First-principles data

| crystal | system | functional | remark | result |
|---|---|---|---|---|
| aqueous cleavage of the Si-Si bond of Si(AsH2)(SiH3)(OH)-SiH3 (a cluster model of silicon with arsenic) by HF | 3 extra explicit H2O, [etchant] = 1 M, associative pathway | ωB97M-V/SMD//B3LYP-D4 | this method missed its lab check | Eel(reactant complex) − Eel(separated reactants) -33.2 kJ/mol; electronic energy of the first transition state (Si–F bond formation with 2 hydrogen transfers) with respect to the isolated reactants 0.8 kJ/mol; adduct-intermediate electronic energy measured from the reactants at infinite separation -13.3 kJ/mol; electronic energy of the second transition state relative to the separated reactants (Si-Si breaks and 2 H transfers) 35.3 kJ/mol; Eel(product complex) − Eel(separated reactants) -137.5 kJ/mol |
| gaseous CoI3 | name: cobalt triiodide | ωB97X-D3(BJ) | - | Co–I interatomic distance (central atom to ligand) 2.405 Å; angle subtended at Co by two I atoms 120 deg |